Calculated properties

Compound & Case & Method & Remark & Result \\
\hline
N adatom on the Sc-terminated ScSi(010) surface & axes c < a < b, 1.7 N atoms/nm², most stable site & r2SCAN+rVV10 on rescaled rev-vdW-DF2 geometries & the same calculation in rev-vdW-DF2 missed its lab check on pure metals; run without spin, though it may be magnetic & adsorption energy of N relative to gas-phase NH$_{3}$ − 3/2 H$_{2}$ (negative = exothermic) 0.09 eV \\
gaseous Ru(CO)2(tBu-dad) & name: dicarbonyl(1,4-di-tert-butyl-1,4-diazabutadiene)ruthenium & ωB97M-V//ωB97X-D3(BJ) & a ground state's spin is unsure & multiplicity of the electronic ground state 3 \\